PdPt2CoNi [P4mm] by DFT-r2SCAN => magnetic moment 0.80 μB/atom
güggenite (Cu2MgO3) by r²SCAN+D3(BJ) => electronic DOS in a window of about ±0.4 eV centered on the Fermi energy 0.344 states/eV per atom
Ba3Au [R-3m], (11-20) surface, 6.9 Å film by DFT (LDA) => specific surface energy 0.67 J m⁻²
Ir5TiSc4 [#123], (110) face, 8.7-Å-thick slab by DFT (LDA) => electronic DOS in a window of about ±0.2 eV centered on the Fermi energy 0.713 states/eV per atom